Calculated properties

crystal  space group  case  functional  result
MnFe2Ge  F-43m  (110) surface, 4.0 Å film  PBEsol+DMFT  max. long-lived d moment (PM state) 3.123 μ_B; largest instantaneous d-shell moment m_inst 3.378 μ_B
tetragonal TlFe2Se2  I4/mmm  (100) surface, slab thickness = 7.2 Å  PBEsol+DMFT  max. long-lived d moment (PM state) 2.599 μ_B; largest instantaneous d-shell moment m_inst 2.796 μ_B
monoclinic Nb2HfSe6  C2/m  2D slab, layer number N = 1  PBEsol+DMFT  max. long-lived d moment (PM state) 0.252 μ_B; largest instantaneous d-shell moment m_inst 1.714 μ_B; QP mass enhancement 1.155
hexagonal Ag3Nb4  P6/mmm  -  PBEsol+DMFT  max. long-lived d moment (PM state) 0.214 μ_B; largest instantaneous d-shell moment m_inst 1.815 μ_B; QP mass enhancement 1.150